tetragonal Bi₂RhTi₄ (I4/mcm) / r2SCAN / largest local spin moment inside an integration sphere: 0.55 μB / energy of the lowest competing magnetic order relative to the lowest altermagnetic order: -2.1 meV per magnetic atom
tetragonal Co₂USi₂ (I4/mmm) / r2SCAN / density of states at the Fermi energy: 0.55 per eV per atom